According to ωB97X-D3(BJ), the gas-phase abstraction Nb((CH3)3CN)(N(CH3)2)3 + OH → Nb(CH3C(CH2)(CH3)N)(N(CH3)2)3 + H2O has a Hirshfeld atomic charge of niobium in product 1 of 0.78 e, an O-H bond length in the second product (bond formed by the reaction) of 0.96 Å, a Mayer bond order (MBO) of the newly formed O–H bond in the second product of 1.00 and a Hirshfeld charge at the O center of the second product of -0.33 e.